Computed values

| formula | symmetry | method | remark | formation enthalpy [eV/atom] |
|---|---|---|---|---|
| Bi2GeHf6 | P-6, No. 174 | GAM | doubtful: it relaxed to a cell whose proportions differ from the given one's by over 8% | -0.10 |
| GeSeSnTe | R3m, No. 160 | HSE | - | -0.22 |